Computed values

When copper (Cu) (after r2SCAN structural relaxation) is calculated with PBEsol + Boltzmann transport with a constant mean free path (remark: not checked against measurements), the three-axis average of the transverse orbital MR at a field-mean free path product of 100 T nm is 0.027 %, the three-axis average of the transverse orbital MR at a field-mean free path product of 1000 T nm is 2.0 %, the longitudinal Lorentz-force magnetoresistance Δρ/ρ0 (three-axis mean, B × mean free path = 100 T nm) is 0.063 % and the longitudinal Lorentz-force magnetoresistance Δρ/ρ0 (three-axis mean, B × mean free path = 1000 T nm) is 4.7 %.

We ran LAK + Boltzmann transport with a constant mean free path on Y5Si3H (P63/mcm) (r2SCAN structure) (remark: not checked against measurements; a lower, magnetic state may exist) and found that its three-axis average of the transverse orbital MR at a field-mean free path product of 100 T nm is 2.3 %, its three-axis average of the transverse orbital MR at a field-mean free path product of 1000 T nm is 66 %, its longitudinal Lorentz-force magnetoresistance Δρ/ρ0 (three-axis mean, B × mean free path = 100 T nm) is 0.62 % and its longitudinal Lorentz-force magnetoresistance Δρ/ρ0 (three-axis mean, B × mean free path = 1000 T nm) is 15 %.

When NbPS (Immm, no. 71) (r2SCAN-relaxed structure, a < b < c) is calculated with PBEsol + Boltzmann transport with a constant mean free path (remark: not checked against measurements), the three-axis average of the transverse orbital MR at a field-mean free path product of 100 T nm is 1.7 %, the three-axis average of the transverse orbital MR at a field-mean free path product of 1000 T nm is 55 %, the longitudinal Lorentz-force magnetoresistance Δρ/ρ0 (three-axis mean, B × mean free path = 100 T nm) is 0.52 % and the longitudinal Lorentz-force magnetoresistance Δρ/ρ0 (three-axis mean, B × mean free path = 1000 T nm) is 12 %.

When NiZrSi (Pnma, no. 62) (r2SCAN-optimized geometry with lattice parameters b < a < c) is calculated with LAK + Boltzmann transport with a constant mean free path (remark: not checked against measurements), the three-axis average of the transverse orbital MR at a field-mean free path product of 100 T nm is 3.1 %, the three-axis average of the transverse orbital MR at a field-mean free path product of 1000 T nm is 110 %, the longitudinal Lorentz-force magnetoresistance Δρ/ρ0 (three-axis mean, B × mean free path = 100 T nm) is 1.0 % and the longitudinal Lorentz-force magnetoresistance Δρ/ρ0 (three-axis mean, B × mean free path = 1000 T nm) is 14 %.

We ran HSE06 + Boltzmann transport with a constant mean free path on ZrOs (Pm-3m) (r2SCAN structure) (remark: not checked against measurements) and found that its three-axis average of the transverse orbital MR at a field-mean free path product of 100 T nm is 1.1 %, its three-axis average of the transverse orbital MR at a field-mean free path product of 1000 T nm is 51 %, its longitudinal Lorentz-force magnetoresistance Δρ/ρ0 (three-axis mean, B × mean free path = 100 T nm) is 0.14 % and its longitudinal Lorentz-force magnetoresistance Δρ/ρ0 (three-axis mean, B × mean free path = 1000 T nm) is 2.0 %.

We ran HSE06 + Boltzmann transport with a constant mean free path on Mg5Ga2 (Ibam) (r2SCAN structure, axes c < a < b) (remark: not checked against measurements) and found that its three-axis average of the transverse orbital MR at a field-mean free path product of 100 T nm is 3.9 %, its three-axis average of the transverse orbital MR at a field-mean free path product of 1000 T nm is 70 %, its longitudinal Lorentz-force magnetoresistance Δρ/ρ0 (three-axis mean, B × mean free path = 100 T nm) is 2.0 % and its longitudinal Lorentz-force magnetoresistance Δρ/ρ0 (three-axis mean, B × mean free path = 1000 T nm) is 26 %.

When delta-Al3Pd2 (after r2SCAN structural relaxation) is calculated with PBEsol + Boltzmann transport with a constant mean free path (remark: not checked against measurements), the three-axis average of the transverse orbital MR at a field-mean free path product of 100 T nm is 0.92 %, the three-axis average of the transverse orbital MR at a field-mean free path product of 1000 T nm is 28 %, the longitudinal Lorentz-force magnetoresistance Δρ/ρ0 (three-axis mean, B × mean free path = 100 T nm) is 0.40 % and the longitudinal Lorentz-force magnetoresistance Δρ/ρ0 (three-axis mean, B × mean free path = 1000 T nm) is 7.9 %.

When IrCa5 (Pnma, no. 62) (r2SCAN-relaxed structure, c < a < b) is calculated with PBEsol + Boltzmann transport with a constant mean free path (remark: not checked against measurements), the three-axis average of the transverse orbital MR at a field-mean free path product of 100 T nm is 6.6 %, the three-axis average of the transverse orbital MR at a field-mean free path product of 1000 T nm is 100 %, the longitudinal Lorentz-force magnetoresistance Δρ/ρ0 (three-axis mean, B × mean free path = 100 T nm) is 4.0 % and the longitudinal Lorentz-force magnetoresistance Δρ/ρ0 (three-axis mean, B × mean free path = 1000 T nm) is 45 %.

We ran PBEsol + Boltzmann transport with a constant mean free path on pyrite-type copper disulfide (after r2SCAN structural relaxation) (remark: not checked against measurements) and found that its three-axis average of the transverse orbital MR at a field-mean free path product of 100 T nm is 0.63 %, its three-axis average of the transverse orbital MR at a field-mean free path product of 1000 T nm is 19 %, its longitudinal Lorentz-force magnetoresistance Δρ/ρ0 (three-axis mean, B × mean free path = 100 T nm) is 0.21 % and its longitudinal Lorentz-force magnetoresistance Δρ/ρ0 (three-axis mean, B × mean free path = 1000 T nm) is 3.1 %.

When Pt8Ti (I4/mmm, no. 139) (after r2SCAN structural relaxation) is calculated with r2SCAN + Boltzmann transport with a constant mean free path (remark: not checked against measurements), the three-axis average of the transverse orbital MR at a field-mean free path product of 100 T nm is 3.1 %, the three-axis average of the transverse orbital MR at a field-mean free path product of 1000 T nm is 61 %, the longitudinal Lorentz-force magnetoresistance Δρ/ρ0 (three-axis mean, B × mean free path = 100 T nm) is 1.4 % and the longitudinal Lorentz-force magnetoresistance Δρ/ρ0 (three-axis mean, B × mean free path = 1000 T nm) is 16 %.

We ran HSE06 + Boltzmann transport with a constant mean free path on GeP3 (R-3m) (r2SCAN structure) (remark: not checked against measurements) and found that its three-axis average of the transverse orbital MR at a field-mean free path product of 100 T nm is 0.63 %, its three-axis average of the transverse orbital MR at a field-mean free path product of 1000 T nm is 23 %, its longitudinal Lorentz-force magnetoresistance Δρ/ρ0 (three-axis mean, B × mean free path = 100 T nm) is 0.35 % and its longitudinal Lorentz-force magnetoresistance Δρ/ρ0 (three-axis mean, B × mean free path = 1000 T nm) is 14 %.

When B2 ZnAg (after r2SCAN structural relaxation) is calculated with HSE06 + Boltzmann transport with a constant mean free path (remark: not checked against measurements), the three-axis average of the transverse orbital MR at a field-mean free path product of 100 T nm is 0.64 %, the three-axis average of the transverse orbital MR at a field-mean free path product of 1000 T nm is 16 %, the longitudinal Lorentz-force magnetoresistance Δρ/ρ0 (three-axis mean, B × mean free path = 100 T nm) is 0.15 % and the longitudinal Lorentz-force magnetoresistance Δρ/ρ0 (three-axis mean, B × mean free path = 1000 T nm) is 6.2 %.

We ran r2SCAN + Boltzmann transport with a constant mean free path on Sc5Si3 (P63/mcm, no. 193) (after r2SCAN structural relaxation) (remark: not checked against measurements) and found that its three-axis average of the transverse orbital MR at a field-mean free path product of 100 T nm is 2.4 %, its three-axis average of the transverse orbital MR at a field-mean free path product of 1000 T nm is 49 %, its longitudinal Lorentz-force magnetoresistance Δρ/ρ0 (three-axis mean, B × mean free path = 100 T nm) is 0.81 % and its longitudinal Lorentz-force magnetoresistance Δρ/ρ0 (three-axis mean, B × mean free path = 1000 T nm) is 14 %.

We ran HSE06 + Boltzmann transport with a constant mean free path on half-Heusler ZnNiSb (after r2SCAN structural relaxation) (remark: not checked against measurements) and found that its three-axis average of the transverse orbital MR at a field-mean free path product of 100 T nm is 0.56 %, its three-axis average of the transverse orbital MR at a field-mean free path product of 1000 T nm is 18 %, its longitudinal Lorentz-force magnetoresistance Δρ/ρ0 (three-axis mean, B × mean free path = 100 T nm) is 0.54 % and its longitudinal Lorentz-force magnetoresistance Δρ/ρ0 (three-axis mean, B × mean free path = 1000 T nm) is 16 %.

We ran r2SCAN+SOC + Boltzmann transport with a constant mean free path on CaMgPd (Pnma) (r2SCAN structure, axes b < a < c) (remark: not checked against measurements) and found that its three-axis average of the transverse orbital MR at a field-mean free path product of 100 T nm is 4.6 %, its three-axis average of the transverse orbital MR at a field-mean free path product of 1000 T nm is 84 %, its longitudinal Lorentz-force magnetoresistance Δρ/ρ0 (three-axis mean, B × mean free path = 100 T nm) is 1.5 % and its longitudinal Lorentz-force magnetoresistance Δρ/ρ0 (three-axis mean, B × mean free path = 1000 T nm) is 18 %.

We ran LAK + Boltzmann transport with a constant mean free path on RhMg2 (I4/mmm, no. 139) (after r2SCAN structural relaxation) (remark: not checked against measurements) and found that its three-axis average of the transverse orbital MR at a field-mean free path product of 100 T nm is 0.43 %, its three-axis average of the transverse orbital MR at a field-mean free path product of 1000 T nm is 17 %, its longitudinal Lorentz-force magnetoresistance Δρ/ρ0 (three-axis mean, B × mean free path = 100 T nm) is 0.18 % and its longitudinal Lorentz-force magnetoresistance Δρ/ρ0 (three-axis mean, B × mean free path = 1000 T nm) is 8.7 %.

When L10 IrTi (after r2SCAN structural relaxation) is calculated with r2SCAN + Boltzmann transport with a constant mean free path (remark: not checked against measurements; the lattice has imaginary phonons at 295 K in one or more functionals), the three-axis average of the transverse orbital MR at a field-mean free path product of 100 T nm is 0.44 %, the three-axis average of the transverse orbital MR at a field-mean free path product of 1000 T nm is 19 %, the longitudinal Lorentz-force magnetoresistance Δρ/ρ0 (three-axis mean, B × mean free path = 100 T nm) is 0.13 % and the longitudinal Lorentz-force magnetoresistance Δρ/ρ0 (three-axis mean, B × mean free path = 1000 T nm) is 3.7 %.

When PdGa5 (I4/mcm) (r2SCAN structure) is calculated with PBEsol + Boltzmann transport with a constant mean free path (remark: not checked against measurements), the three-axis average of the transverse orbital MR at a field-mean free path product of 100 T nm is 3.8 %, the three-axis average of the transverse orbital MR at a field-mean free path product of 1000 T nm is 110 %, the longitudinal Lorentz-force magnetoresistance Δρ/ρ0 (three-axis mean, B × mean free path = 100 T nm) is 1.8 % and the longitudinal Lorentz-force magnetoresistance Δρ/ρ0 (three-axis mean, B × mean free path = 1000 T nm) is 29 %.

We ran r2SCAN+SOC + Boltzmann transport with a constant mean free path on scandium digermanide (ScGe2) (Cmcm, no. 63) (r2SCAN-relaxed structure, c < a < b) (remark: not checked against measurements) and found that its three-axis average of the transverse orbital MR at a field-mean free path product of 100 T nm is 1.7 %, its three-axis average of the transverse orbital MR at a field-mean free path product of 1000 T nm is 39 %, its longitudinal Lorentz-force magnetoresistance Δρ/ρ0 (three-axis mean, B × mean free path = 100 T nm) is 0.79 % and its longitudinal Lorentz-force magnetoresistance Δρ/ρ0 (three-axis mean, B × mean free path = 1000 T nm) is 17 %.

When Pb3Sr (Pm-3m, no. 221) (after r2SCAN structural relaxation) is calculated with LAK + Boltzmann transport with a constant mean free path (remark: not checked against measurements; the lattice has imaginary phonons at 295 K in one or more functionals), the three-axis average of the transverse orbital MR at a field-mean free path product of 100 T nm is 7.8 %, the three-axis average of the transverse orbital MR at a field-mean free path product of 1000 T nm is 150 %, the longitudinal Lorentz-force magnetoresistance Δρ/ρ0 (three-axis mean, B × mean free path = 100 T nm) is 2.5 % and the longitudinal Lorentz-force magnetoresistance Δρ/ρ0 (three-axis mean, B × mean free path = 1000 T nm) is 20 %.

We ran PBEsol + Boltzmann transport with a constant mean free path on ZnCu2Zr3 (Fd-3m, no. 227) (after r2SCAN structural relaxation) (remark: not checked against measurements) and found that its three-axis average of the transverse orbital MR at a field-mean free path product of 100 T nm is 5.7 %, its three-axis average of the transverse orbital MR at a field-mean free path product of 1000 T nm is 94 %, its longitudinal Lorentz-force magnetoresistance Δρ/ρ0 (three-axis mean, B × mean free path = 100 T nm) is 2.5 % and its longitudinal Lorentz-force magnetoresistance Δρ/ρ0 (three-axis mean, B × mean free path = 1000 T nm) is 26 %.

When AlB2-type BaGa2 (P6/mmm) (r2SCAN structure) is calculated with PBEsol + Boltzmann transport with a constant mean free path (remark: not checked against measurements), the three-axis average of the transverse orbital MR at a field-mean free path product of 100 T nm is 1.1 %, the three-axis average of the transverse orbital MR at a field-mean free path product of 1000 T nm is 30 %, the longitudinal Lorentz-force magnetoresistance Δρ/ρ0 (three-axis mean, B × mean free path = 100 T nm) is 0.34 % and the longitudinal Lorentz-force magnetoresistance Δρ/ρ0 (three-axis mean, B × mean free path = 1000 T nm) is 12 %.

We ran PBEsol + Boltzmann transport with a constant mean free path on SrPdCd2 (Cmcm) (r2SCAN structure, axes a < c < b) (remark: not checked against measurements) and found that its three-axis average of the transverse orbital MR at a field-mean free path product of 100 T nm is 2.8 %, its three-axis average of the transverse orbital MR at a field-mean free path product of 1000 T nm is 63 %, its longitudinal Lorentz-force magnetoresistance Δρ/ρ0 (three-axis mean, B × mean free path = 100 T nm) is 1.2 % and its longitudinal Lorentz-force magnetoresistance Δρ/ρ0 (three-axis mean, B × mean free path = 1000 T nm) is 20 %.

We ran HSE06 + Boltzmann transport with a constant mean free path on CrB-type niobium monoboride (Cmcm, no. 63) (r2SCAN-relaxed structure, c < a < b) (remark: not checked against measurements) and found that its three-axis average of the transverse orbital MR at a field-mean free path product of 100 T nm is 1.3 %, its three-axis average of the transverse orbital MR at a field-mean free path product of 1000 T nm is 48 %, its longitudinal Lorentz-force magnetoresistance Δρ/ρ0 (three-axis mean, B × mean free path = 100 T nm) is 0.89 % and its longitudinal Lorentz-force magnetoresistance Δρ/ρ0 (three-axis mean, B × mean free path = 1000 T nm) is 28 %.

When L10 GaTi (after r2SCAN structural relaxation) is calculated with HSE06 + Boltzmann transport with a constant mean free path (remark: not checked against measurements), the three-axis average of the transverse orbital MR at a field-mean free path product of 100 T nm is 0.45 %, the three-axis average of the transverse orbital MR at a field-mean free path product of 1000 T nm is 17 %, the longitudinal Lorentz-force magnetoresistance Δρ/ρ0 (three-axis mean, B × mean free path = 100 T nm) is 0.26 % and the longitudinal Lorentz-force magnetoresistance Δρ/ρ0 (three-axis mean, B × mean free path = 1000 T nm) is 8.3 %.

When strontium disilicide (SrSi2) (P4332, no. 212) (after r2SCAN structural relaxation) is calculated with PBEsol + Boltzmann transport with a constant mean free path (remark: not checked against measurements; it has a gap, or nearly one, in some functional, so may be no metal), the three-axis average of the transverse orbital MR at a field-mean free path product of 100 T nm is 5.5 %, the three-axis average of the transverse orbital MR at a field-mean free path product of 1000 T nm is 130 %, the longitudinal Lorentz-force magnetoresistance Δρ/ρ0 (three-axis mean, B × mean free path = 100 T nm) is 2.3 % and the longitudinal Lorentz-force magnetoresistance Δρ/ρ0 (three-axis mean, B × mean free path = 1000 T nm) is 27 %.

When Lu3TlC (Pm-3m) (r2SCAN structure) is calculated with PBEsol + Boltzmann transport with a constant mean free path (remark: not checked against measurements; its Fermi surface is small, so slight doping could change this greatly), the three-axis average of the transverse orbital MR at a field-mean free path product of 100 T nm is 8.0 %, the three-axis average of the transverse orbital MR at a field-mean free path product of 1000 T nm is 220 %, the longitudinal Lorentz-force magnetoresistance Δρ/ρ0 (three-axis mean, B × mean free path = 100 T nm) is 2.0 % and the longitudinal Lorentz-force magnetoresistance Δρ/ρ0 (three-axis mean, B × mean free path = 1000 T nm) is 16 %.

We ran r2SCAN+SOC + Boltzmann transport with a constant mean free path on CoW2B2 (Immm, no. 71) (r2SCAN-relaxed structure, a < b < c) (remark: not checked against measurements) and found that its three-axis average of the transverse orbital MR at a field-mean free path product of 100 T nm is 1.0 %, its three-axis average of the transverse orbital MR at a field-mean free path product of 1000 T nm is 33 %, its longitudinal Lorentz-force magnetoresistance Δρ/ρ0 (three-axis mean, B × mean free path = 100 T nm) is 0.38 % and its longitudinal Lorentz-force magnetoresistance Δρ/ρ0 (three-axis mean, B × mean free path = 1000 T nm) is 13 %.

When TlSr2CaCu2O7 (P4/mmm) (r2SCAN structure) is calculated with r2SCAN+SOC + Boltzmann transport with a constant mean free path (remark: not checked against measurements), the three-axis average of the transverse orbital MR at a field-mean free path product of 100 T nm is 0.80 %, the three-axis average of the transverse orbital MR at a field-mean free path product of 1000 T nm is 36 %, the longitudinal Lorentz-force magnetoresistance Δρ/ρ0 (three-axis mean, B × mean free path = 100 T nm) is 0.20 % and the longitudinal Lorentz-force magnetoresistance Δρ/ρ0 (three-axis mean, B × mean free path = 1000 T nm) is 9.9 %.

We ran HSE06 + Boltzmann transport with a constant mean free path on Rh2LaP2 (P4/nmm, no. 129) (after r2SCAN structural relaxation) (remark: not checked against measurements) and found that its three-axis average of the transverse orbital MR at a field-mean free path product of 100 T nm is 1.5 %, its three-axis average of the transverse orbital MR at a field-mean free path product of 1000 T nm is 39 %, its longitudinal Lorentz-force magnetoresistance Δρ/ρ0 (three-axis mean, B × mean free path = 100 T nm) is 1.0 % and its longitudinal Lorentz-force magnetoresistance Δρ/ρ0 (three-axis mean, B × mean free path = 1000 T nm) is 19 %.

We ran LAK + Boltzmann transport with a constant mean free path on Nb3B4 (Immm, no. 71) (r2SCAN-relaxed structure, a < b < c) (remark: not checked against measurements) and found that its three-axis average of the transverse orbital MR at a field-mean free path product of 100 T nm is 1.8 %, its three-axis average of the transverse orbital MR at a field-mean free path product of 1000 T nm is 39 %, its longitudinal Lorentz-force magnetoresistance Δρ/ρ0 (three-axis mean, B × mean free path = 100 T nm) is 0.99 % and its longitudinal Lorentz-force magnetoresistance Δρ/ρ0 (three-axis mean, B × mean free path = 1000 T nm) is 19 %.

When scandium monogermanide (ScGe) (Cmcm, no. 63) (r2SCAN-relaxed structure, c < a < b) is calculated with r2SCAN+SOC + Boltzmann transport with a constant mean free path (remark: not checked against measurements), the three-axis average of the transverse orbital MR at a field-mean free path product of 100 T nm is 0.67 %, the three-axis average of the transverse orbital MR at a field-mean free path product of 1000 T nm is 27 %, the longitudinal Lorentz-force magnetoresistance Δρ/ρ0 (three-axis mean, B × mean free path = 100 T nm) is 0.31 % and the longitudinal Lorentz-force magnetoresistance Δρ/ρ0 (three-axis mean, B × mean free path = 1000 T nm) is 13 %.